Simulation summary

Task: estimate the hybrid DFT (HSE06) result for Y-site Cd in monoclinic Al3YN4 (Cm) (ordered alloy) (remark: this charge state isn't settled).
Answer: shortest Cd–N bond length, q = +3 2.09 Å, off-center distance of the Cd dopant, charge state +3 0.42 Å, shortest Cd–N bond length, q = +2 2.04 Å, off-center distance of the Cd dopant, charge state +2 0.61 Å, shortest Cd–N bond length, q = 0 2.13 Å and off-center distance of the Cd dopant, charge state 0 0.17 Å